Simulation summary

sulvanite-type Cu₃VTe₄ (P4̄3m), electron transport by HSE06 with spin–orbit coupling => Seebeck coefficient at 300 K and a carrier concentration of 1e+18 cm⁻³ -608 uV/K, Seebeck coefficient at 300 K and a carrier concentration of 1e+19 cm⁻³ -410 uV/K, Seebeck coefficient at 300 K and a carrier concentration of 1e+20 cm⁻³ -221 uV/K, Seebeck coefficient at 300 K and a carrier concentration of 1e+21 cm⁻³ -91 uV/K
21H-SiC, hole transport by HSE06 with spin–orbit coupling => Seebeck coefficient at 300 K and a carrier concentration of 1e+18 cm⁻³ 586 uV/K, Seebeck coefficient at 300 K and a carrier concentration of 1e+19 cm⁻³ 389 uV/K, Seebeck coefficient at 300 K and a carrier concentration of 1e+20 cm⁻³ 209 uV/K, Seebeck coefficient at 300 K and a carrier concentration of 1e+21 cm⁻³ 77 uV/K
FeTa₂S₆ (Cm), hole transport by HSE06 with spin–orbit coupling => Seebeck coefficient at 300 K and a carrier concentration of 1e+18 cm⁻³ 637 uV/K, Seebeck coefficient at 300 K and a carrier concentration of 1e+19 cm⁻³ 439 uV/K, Seebeck coefficient at 300 K and a carrier concentration of 1e+20 cm⁻³ 242 uV/K, Seebeck coefficient at 300 K and a carrier concentration of 1e+21 cm⁻³ 66 uV/K
LuYO2(O2) (Cm), holes by HSE06 with spin–orbit coupling => Seebeck coefficient at 300 K and a carrier concentration of 1e+18 cm⁻³ 661 uV/K, Seebeck coefficient at 300 K and a carrier concentration of 1e+19 cm⁻³ 463 uV/K, Seebeck coefficient at 300 K and a carrier concentration of 1e+20 cm⁻³ 268 uV/K, Seebeck coefficient at 300 K and a carrier concentration of 1e+21 cm⁻³ 116 uV/K
MgP₂ (Cmce), hole transport by r2SCAN with spin–orbit coupling (remark: The undoped crystal's own electrons and holes change the coefficient by 10 μV/K or more up to 10¹⁸ per cm³ at 900 K, and the second set's often at heavier doping and lower temperature too. Those values hang on the gap, and on giving electrons and holes the same relaxation time. r2SCAN usually makes a gap too narrow. HSE06 gives these bands a gap of 1.30 eV) => Seebeck coefficient at 300 K and a carrier concentration of 1e+21 cm⁻³ 38 uV/K
LaPdSb (P6₃/mmc), hole transport by r2SCAN with spin–orbit coupling (remark: The undoped crystal's own electrons and holes change the coefficient by 10 μV/K or more up to 10²⁰ per cm³ at 300 K, up to 10²⁰ at 600 K and up to 10²⁰ at 900 K, and the second set's often at heavier doping and lower temperature too. Those values, of which some even have their sign reversed, hang on the overlap, and on giving electrons and holes the same relaxation time) => Seebeck coefficient at 300 K and a carrier concentration of 1e+20 cm⁻³ 3 uV/K, Seebeck coefficient at 300 K and a carrier concentration of 1e+21 cm⁻³ 14 uV/K
Be(H₂PO₂)₂ (P4₁2₁2), electron transport by HSE06 with spin–orbit coupling => Seebeck coefficient at 300 K and a carrier concentration of 1e+21 cm⁻³ -105 uV/K
BaIn₂Se₂S₂ (Cccm), electron transport by HSE06 with spin–orbit coupling => Seebeck coefficient at 300 K and a carrier concentration of 1e+21 cm⁻³ -23 uV/K
BaNbO₂N (P4mm), hole transport by HSE06 with spin–orbit coupling => Seebeck coefficient at 300 K and a carrier concentration of 1e+18 cm⁻³ 711 uV/K, Seebeck coefficient at 300 K and a carrier concentration of 1e+19 cm⁻³ 514 uV/K, Seebeck coefficient at 300 K and a carrier concentration of 1e+20 cm⁻³ 331 uV/K, Seebeck coefficient at 300 K and a carrier concentration of 1e+21 cm⁻³ 187 uV/K
CaIrIn4 (Pmma), holes by HSE06 with spin–orbit coupling => Seebeck coefficient at 300 K and a carrier concentration of 1e+18 cm⁻³ 2 uV/K, Seebeck coefficient at 300 K and a carrier concentration of 1e+19 cm⁻³ 2 uV/K
Ba₂SnS₄ (P2₁/c), electron transport by r2SCAN with spin–orbit coupling => Seebeck coefficient at 300 K and a carrier concentration of 1e+21 cm⁻³ -35 uV/K
β-Na₂S₂, electron transport by r2SCAN with spin–orbit coupling => Seebeck coefficient at 300 K and a carrier concentration of 1e+21 cm⁻³ -24 uV/K